PET-MAD-S 1.6 (machine-learned potential) predicts that ordered Mo1.5W0.5Sb3 (#8) has a cell volume per atom of 21 Å³/atom.
DFT-HSE06 gives Al2Co2Ti (#139) (remark: doubtful: it relaxed to a cell whose proportions differ from the given one's by over 8%) a density of states within about 0.4 eV of the Fermi energy of 0.436 states/eV per atom, a spin polarization around the Fermi energy of -14.13 % and a highest spin magnetic moment among all atomic sites of 1.854 Bohr magnetons.
DFT-r2SCAN predicts that IrPtNi3Al5 (P4mm) has a density of states within about 0.2 eV of the Fermi energy of 0.328 states/eV per atom.
r²SCAN+D3(BJ) predicts that a 2D sheet of HfTeSe4 (#10) (3-layer slab) (remark: doubtful) has a hole effective mass mh* harmonically averaged over directions of 0.285 m0.
DFT-r2SCAN predicts that the (010) surface of Ba2SiO4 (P21/m) (14.2 Å film) has a calculated energy band gap of 4.2 eV.
DFT-HSE06 predicts that the Y(Ca) defect (18-fold site) in In4Mg7Ca3 (#2) (1 in every 6 substituted) has a substitutional energy of -0.3 eV.
DFT (LDA) predicts that the Bi(Zr) defect (site 1 of 2) in NbTi3Zr2N6 (#156) (1 in every 8 substituted) (remark: doubtful: it includes the strain energy of another functional's geometry) has a substitutional energy of 8.3 eV.
PBEsol+D3 gives the In(Ge) defect (site 1 of 6) in ordered Sn0.2Ge0.6Si0.2 (#8) (1 in every 18 substituted) a calculated electronic gap between occupied and empty levels of 0.000 eV.